{"formula": "Au2SnBi", "sg": "Pmmn", "case": "(100) surface, 11.0 Å film", "xc": "GGA-PBEsol", "calculated band gap [eV]": 0.00}
{"formula": "ordered In0.5Al0.5Se", "sg": "Cc", "case": "S dopant on a Se site (S_Se) (site 2 of 2), 1 in 16", "xc": "GGA-PBEsol", "substitutional energy [eV]": -0.33}
{"formula": "ordered BaRuAs0.25P0.75", "sg": "I4mm", "xc": "r2SCAN+SOC", "calculated band gap [eV]": 0.00}
{"formula": "Mg6RhAg", "sg": "I4/mmm", "case": "(100) surface, 6.8 Å film", "xc": "r²SCAN", "calculated band gap [eV]": 0.00}
{"formula": "TlRuOCl4", "sg": "C2/m", "case": "2D sheet, 1 layer", "xc": "r²SCAN", "calculated band gap [eV]": 0.00}
{"formula": "Pd5Fe3 (110)", "sg": "P4/mmm", "case": "7.6 Å film", "xc": "r²SCAN", "remark": "doubtful: it includes the strain energy of another functional's geometry", "γ_surf [J m-2]": 1.85}
{"formula": "NbW5Mo4", "sg": "P4/mmm", "case": "(110) surface, 4.5 Å film", "xc": "HSE", "density of states within about 0.2 eV of the Fermi energy [states/eV per atom]": 0.840}
{"formula": "Hf8B3C5", "sg": "I4/mmm", "xc": "MACE-MPA-0 (machine-learned potential)", "shear sound speed (polycrystalline) [km s⁻¹]": 3.477, "Debye temperature from elastic wave velocities [K]": 485.0}
{"formula": "CsVCl6", "sg": "C2/m", "case": "(010) surface, 17.2 Å film", "xc": "GGA-PBEsol", "EA [eV]": 6.21}
{"formula": "ordered Hf0.5Ti0.5Ag (110)", "sg": "P4mm", "case": "9.4 Å film", "xc": "GGA-PBEsol", "density of states within about 0.2 eV of the Fermi energy [states/eV per atom]": 0.834}
{"formula": "Cu2Co5", "sg": "R-3m", "xc": "GGA-PBEsol", "bulk modulus [GPa]": 215}
{"formula": "low cristobalite (silicon dioxide)", "case": "(001) face, 8.8 Å film", "expt.": "SiO2 (amorphous): ionisation energy 9.4 eV", "xc": "GGA-PBEsol", "ionization potential [eV]": 8.07}